{"formula": "gas-phase dissociative ionization e⁻ + SnEtCl3 → SnCl3⁺ + C2H5 + 2 e⁻", "xc": "r2SCAN-D4//ωB97X-D3(BJ)", "remark": "not checked against measurements", "thermochemical threshold energy at 0 K [eV]": 11.23}
{"formula": "electron-impact ion-pair formation from gas-phase GaCl2(OH) yielding GaCl2⁺ and OH⁻", "xc": "r2SCAN-D4//ωB97X-D3(BJ)", "remark": "not checked against measurements", "thermochemical threshold energy at 0 K [eV]": 10.74}